When a Ga atom (neighbours O at 1.80, 1.82, 1.83 and 1.85 Å; nearest metal Ga at 3.00 Å; 4.55 Å from the defect) at an O vacancy holding one H (charge 0; as H on metal; the missing O was bonded to 3 Ga; nearest metals Ga at 1.6 Å, Ga at 1.8 Å, Ga at 2.3 Å, Ga at 3.3 Å and Ga at 3.7 Å) in Ga2O3 with an amorphous structure is calculated with HSE06 on r²SCAN geometries (remark: a learned potential made the glass; this form is never the stable one in HSE06), the s contribution to the local spin moment in the PAW sphere is 0.005 electrons, the p component of the local spin magnetization in the PAW sphere is 0.005 electrons and the spin-up minus spin-down d occupation in the atom's PAW sphere is 0.001 electrons. When a Zn atom (bonded to 3 O; to 4 O without the defect; 1.79 Å from the defect) at an O vacancy holding one H (charge -1; as H on metal; the missing O was bonded to 1 In and 2 Zn; nearest metals Zn at 1.6 Å, Zn at 1.8 Å, In at 1.8 Å, In at 2.8 Å and Zn at 2.8 Å) in non-crystalline In–Ga–Zn oxide with [In]:[Ga]:[Zn] = 1:1:4 is calculated with HSE06 on r²SCAN geometries (remark: such values missed their lab check; a learned potential made the glass; metals trap two of the electrons, and in HSE06 such forms are almost never as stable as charge +1), the C_Q (e²qQ/h) of ⁶⁷Zn is 15.9 MHz. When an O atom (of a hydroxyl; neighbours Zn at 1.97 Å (which has 4 O), Zn at 2.01 Å (4 O), Zn at 2.02 Å (4 O); H at 1.032 Å; 1.03 Å from the defect) at interstitial H (charge +1; as a hydroxyl; nearest metals Zn at 2.3 Å, Zn at 2.3 Å, Zn at 2.6 Å, Zn at 2.6 Å and Zn at 2.7 Å) in amorphous InZnO_x (In/Zn = 1/5) (1 eV broadening applied, energy calibrant: measured ZnO peak) is calculated with LAK with a full core hole on r²SCAN geometries (remark: such values missed their lab check; a learned potential made the glass), the O K-edge onset energy (σ = 0.25 Mb) is 533.69 eV, the O K-edge XAS centroid (528–548 eV) is 539.85 eV, the O K-edge XAS peak position (1st of 3 peaks) is 536.5 eV, the position of the 2nd of 3 oxygen K-edge absorption peaks is 538.8 eV and the energy of the 3rd of 3 absorption maxima at the oxygen K edge is 541.0 eV. We ran r2SCAN meta-GGA on Ar at the coincidence boundary between Mo (110) and TiN (001) (areal solute density 1/0.84 nm⁻², commensurate 12:10 surface cells, θ = 26.2°, ε(TiN) = -1.9%, -4.1%) (remark: not checked against measurements; an idealized interface, with no sites tried inside the TiN) and found that its E_seg,min (from a bulk Mo substitutional site, negative if bound) is -3.51 eV.